DFT results

* TaTe₃ (#11): PET-MAD-S 1.6+D3(BJ) (machine-learned potential) shear modulus (Hill average) 21.80 GPa, Young's modulus (Hill average) 54.53 GPa, Poisson's ratio (Hill average) 0.251
* ordered CdS₀.₅Se₀.₅ (#122): Stillinger-Weber (force field) shear modulus (Hill average) 36.01 GPa, Young's modulus (Hill average) 89.29 GPa, elastic constant C11 97.10 GPa, elastic constant C12 37.27 GPa, elastic constant C13 37.27 GPa, elastic constant C33 96.82 GPa